Simulation summary

We ran HSE06 hybrid DFT on Al$_3$NP$_2$ (space group #156) (-3% biaxial strain in the (0001) plane) and found that its strain normal to the (0001) plane is 1.420 %.
We ran r²SCAN+rVV10 on tin sesquioxide (Sn$_2$O$_3$) (space group #148) (+1.2% biaxial strain in the (0001) plane) and found that its strain normal to the (0001) plane is -1.287 %.
We ran r2SCAN meta-GGA on Hg$_3$Mg$_2$Se$_3$Te$_2$ (space group #160) (-3% biaxial strain in the (0001) plane) and found that its strain normal to the (0001) plane is 2.640 %.
When zinc metagermanate ilmenite (-1.2% biaxial strain in the (0001) plane) is calculated with r2SCAN meta-GGA, the strain normal to the (0001) plane is 0.900 %.